{"compound": "perovskite (SrTiO3)_4 containing 1 Sr-site La and 1 Ti-site Al", "system": "lowest arrangement found, (110) film at -2% biaxial strain, space group Pm", "method": "r2SCAN+rVV10", "remark": "not checked against measurements; for one orientation of the dopants; its symmetry isn't settled", "mean bond length of Sr [Å]": 2.685, "shortest bond of Sr [Å]": 2.544, "effective coordination number of Sr": 11.2, "largest displacement of Sr from its ideal site [Å]": 0.07, "mean bond length of La [Å]": 2.641, "shortest bond of La [Å]": 2.493}
{"compound": "perovskite (SrTiO3)_4 containing 1 substitutional Zr at Ti positions", "system": "P1 film, (001) orientation, epitaxially clamped to SrMoO3", "method": "r2SCAN+rVV10", "remark": "not checked against measurements; for one orientation of the dopants", "mean bond length of Sr [Å]": 2.740, "shortest bond of Sr [Å]": 2.551, "effective coordination number of Sr": 10.5, "largest displacement of Sr from its ideal site [Å]": 0.13, "mean bond length of Zr [Å]": 2.072, "shortest bond of Zr [Å]": 2.055}
{"compound": "perovskite SrTiO3 with 2 Nb for Ti and 1 Sr vacancy in 8 formula units", "system": "lowest arrangement found, stress-free, space group P2", "method": "r2SCAN+rVV10", "remark": "not checked against measurements", "mean bond length of Sr [Å]": 2.720, "shortest bond of Sr [Å]": 2.594, "effective coordination number of Sr": 11.1, "largest displacement of Sr from its ideal site [Å]": 0.20, "mean bond length of Nb [Å]": 1.972, "shortest bond of Nb [Å]": 1.899}
{"compound": "perovskite phase of SrTiO3", "system": "coherent (001) epilayer on SrVO3 substrate, SG I4cm", "method": "r2SCAN+rVV10", "remark": "not checked against measurements", "mean bond length of Sr [Å]": 2.700, "shortest bond of Sr [Å]": 2.557, "effective coordination number of Sr": 11.0, "largest displacement of Sr from its ideal site [Å]": 0.07, "mean bond length of Ti [Å]": 1.932, "shortest bond of Ti [Å]": 1.879}
{"compound": "perovskite (SrTiO3)_8 containing 3 Sr-site La and 3 Ti-site Al", "system": "one quasirandom arrangement, vanishing stress tensor, sp. gr. P1", "method": "r2SCAN+rVV10", "remark": "not checked against measurements", "mean bond length of Sr [Å]": 2.704, "shortest bond of Sr [Å]": 2.573, "effective coordination number of Sr": 11.1, "largest displacement of Sr from its ideal site [Å]": 0.13, "mean bond length of La [Å]": 2.647, "shortest bond of La [Å]": 2.515}
{"compound": "perovskite SrTiO3 with 5 Hf for Ti in 8 formula units", "system": "one quasi-random cell, stress-free, space group P1", "method": "r2SCAN+rVV10", "remark": "not checked against measurements", "mean bond length of Sr [Å]": 2.720, "shortest bond of Sr [Å]": 2.482, "effective coordination number of Sr": 9.5, "largest displacement of Sr from its ideal site [Å]": 0.16, "mean bond length of Ti [Å]": 1.954, "shortest bond of Ti [Å]": 1.865}
{"compound": "perovskite (SrTiO3)_8 containing 4 substitutional Ca at Sr positions", "system": "one quasi-random cell, (001) film at +2% biaxial strain, space group Pm", "method": "r2SCAN+rVV10", "remark": "not checked against measurements; for one orientation of the dopants", "mean bond length of Sr [Å]": 2.692, "shortest bond of Sr [Å]": 2.472, "effective coordination number of Sr": 10.2, "largest displacement of Sr from its ideal site [Å]": 0.18, "mean bond length of Ca [Å]": 2.508, "shortest bond of Ca [Å]": 2.355}
{"compound": "Ruddlesden-Popper Sr3Zr2O7", "system": "(001) film at 0% biaxial strain, space group Cmc21", "method": "r2SCAN+rVV10", "remark": "not checked against measurements", "mean bond length of Sr [Å]": 2.618, "shortest bond of Sr [Å]": 2.432, "effective coordination number of Sr": 6.6, "largest displacement of Sr from its ideal site [Å]": 0.22, "mean bond length of Zr [Å]": 2.096, "shortest bond of Zr [Å]": 2.084}